Q: What does r²SCAN+rVV10//rev-vdW-DF2 give for the bond-breaking step O₃* → O₂* + O* on chlorine-precovered rhodium (111), 4.0 Cl nm⁻² (1.01 nm² cell) (remark: the same calculation in rev-vdW-DF2 missed its lab check on clean surfaces' barriers; a stray imaginary mode, so a lower structure may lie near; no saddle was found on the path; the slab's lower magnetic state isn't used)?
A: The ΔE from the separately adsorbed products to the top of the proposed path is 2.48 eV and the E_max of the proposed path vs. gas-phase reactant is -2.75 eV.